{"compound": "reaction Al(iPr-amd)Cl2* → Al(iPr-amd)Cl* + Cl* on Al-terminated NiAl(100)", "system": "iPr-amd: N,N'-diisopropylacetamidinate", "method": "harmonic transition-state theory on optB88-vdW//rev-vdW-DF2", "remark": "the same calculation in rev-vdW-DF2 missed its lab check on barriers", "log10 of the forward rate coefficient in s⁻¹ at 200 °C": 9.3, "log10 of the forward rate coefficient in s⁻¹ at 300 °C": 10.0, "log10 of the forward rate coefficient in s⁻¹ at 400 °C": 10.5, "log10 of the site-normalized backward rate constant in s⁻¹ at unit coverages, 300 °C": 5.9, "log10 of the reaction probability per gas-surface collision at 300 °C": 0.0}
{"compound": "a 3-atom Pd cluster on Si(100)-(2×1), with one H on each dimer atom", "system": "lowest form found, including any reaction with the surface", "method": "r2SCAN+rVV10", "remark": "this method missed its lab check; an atom lies within the surface; it reacts with the surface, and a lower structure may well be missing; this method wrongly makes the bulk metal magnetic", "E_form per atom (vs. bulk metal) [eV]": 0.35}
{"compound": "the aqueous cleavage of the Si-N bond of Si(NHSiH3)(NH2)2-NH2 (a cluster model of silicon nitride) by HO2⁻ (keeping its O-O bond)", "system": "3 further explicit waters, etchant at 1 mol/L, associative path", "method": "r2SCAN-D4/SMD//B3LYP-D4", "remark": "this method missed its lab check; the change with temperature is unreliable; ωB97M-V's Si-N barriers are far below those from measured etch rates", "log₁₀(k_TST/s⁻¹) per bond (80 °C, [etchant] = 1 M)": 6.1}
{"compound": "dissociation of [Ca(C₂HO₄)(H₂O)₆]⁺ into [Ca(C₂O₄)(H₂O)₆] and H⁺ in aqueous solution", "system": "ligand, in any protonation state: oxalate", "method": "ωB97M-V/SMD//B3LYP-D4 with no outer waters and a literature proton hydration energy", "remark": "this method missed its lab check; the method's mean absolute error on like measurements is 4.1 log units", "acidity constant pK_a at 25 °C": 2.2, "Δ_rG° at 25 °C [kJ/mol]": 12.8}
{"compound": "ZrC", "space_group": "Fm-3m, No. 225", "system": "vacancy-assisted Ta migration, on the Zr sublattice, in a pair with one Zr vacancy", "method": "RPBE on r2SCAN geometries", "remark": "the same calculation in r2SCAN missed its lab check; a lower path may be missing", "diffusion activation energy at constant vacancy concentration [eV]": 5.06}
{"compound": "hexagonal La2O3", "space_group": "P-3m1", "system": "Hf on La's site next to Hf on La's site, charge -1, spin 1/2, about C1 symmetry, nucleus: O with 4 La at 2.31 to 2.57 Å, part of the defect, 5.09 Å from the atom with the most spin", "method": "DFT-HSE06", "remark": "this charge is never the stable one; the cell is far too small for this state", "principal component of A(¹⁷O) with the smallest absolute value [MHz]": -2.34, "¹⁷O principal hyperfine coupling constant (middle by magnitude) [MHz]": -2.39, "principal component of A(¹⁷O) with the largest absolute value [MHz]": -2.88, "core spin-polarisation contribution to A_iso(¹⁷O) [MHz]": 0.01}
{"compound": "GaAs", "system": "pair made of a Zn-on-Ga substitution and a missing As atom (Zn(Ga)–V(As)), most stable geometry for each charge state", "method": "DFT-HSE06", "lowest principal value of the elastic dipole tensor for q = +2, E_F = E_VBM (positive = expansive) [eV]": 7.5, "elastic dipole P_mid (intermediate eigenvalue, positive for outward expansion of the crystal), charge +2, E_F = VBM [eV]": 10.5, "P_1 in the +2 charge state for E_F = E_v (elastic dipole principal values ordered P_1 ≥ P_2 ≥ P_3, positive for dilatation of the crystal) [eV]": 10.5}
{"compound": "silicon-doped P6₃mc InN with 1.39% substitution on the indium sublattice (4.5×10²⁰ dopant atoms/cm³)", "system": "periodic charge-neutral doping, pristine r2SCAN lattice constants, SOC not included", "method": "LAK on r2SCAN geometries", "remark": "the same calculation in HSE06 missed its lab check", "theoretical ΔE_g (undoped host, same electron density, jellium background) [eV]": -0.009, "optical gap widening in a charged cell of the undoped host with as many extra electrons and a uniform positive background [eV]": 1.274, "conductivity effective mass of the undoped host with an equal electron concentration in jellium [m₀]": 0.325, "unscreened plasma energy E_p of the undoped host with an equal conduction-electron density on a uniform positive background [eV]": 1.37}
{"compound": "4H-SiC", "system": "Mn on C's site, 4H polytype, quasi-cubic (k) C site, charge +1, 2 unpaired electrons, Mn relaxed off the site, like an interstitial beside a vacancy, no free-carrier scattering, 1e20 defects/cm³, averaged over directions", "method": "HSE06 (partly with r2SCAN force constants) + T-matrix and Boltzmann transport", "remark": "the same calculation in r2SCAN missed its lab check on dopants that give free carriers; the defect's scattering is probably a little low; leaves out scattering by the defect's spin or reorientation; from a small supercell, whose images affect the defect strongly", "200 K lattice thermal conductivity [W/mK]": 266, "400 K lattice thermal conductivity [W/mK]": 120, "600 K lattice thermal conductivity [W/mK]": 83.3}
{"compound": "aqueous cleavage of the Si-Ge bond of Si(OH)-Ge at a corner of a ten-atom cage cut from silicon and capped with H, as on a (111) face, with Si elsewhere (a cluster model of SiGe) by HF2⁻", "system": "3 additional explicit H₂O, etchant at 1 mol L⁻¹, associative reaction path", "method": "LC-ωPBE-D3(BJ)/SMD//B3LYP-D4", "remark": "this method missed its lab check; no saddle was found, so a constrained structure stands in for it", "Gibbs free energy of TS2 (Si–Ge bond cleavage) relative to the separated reactants at 25 °C [kJ/mol]": 85.5}
{"compound": "α-Al₂O₃", "space_group": "R-3c, No. 167", "system": "pair made of a F-on-O substitution and a Hf-on-Al substitution (F(O)–Hf(Al)), charge -1, spin 1/2, about C1 symmetry, nucleus: Al with 5 O at 1.89 to 2.05 Å, 3.05 Å from the atom with the most spin", "method": "DFT-HSE06", "remark": "the isotropic part lacks core polarization", "²⁷Al isotropic hyperfine coupling constant [MHz]": -98.5, "²⁷Al anisotropic hyperfine constant b (A∥ = a + 2b) [MHz]": -2.92}
{"compound": "Mo", "space_group": "Im-3m, No. 229", "system": "Cu_Mo–P_Mo defect pair, 108 atoms in the defect-free supercell", "method": "DFT-r2SCAN", "remark": "this method missed its lab check on indium's pairs in Cu and Ag", "binding energy E_b in the most energetically favorable arrangement identified (positive values indicate attraction) [eV]": 0.140}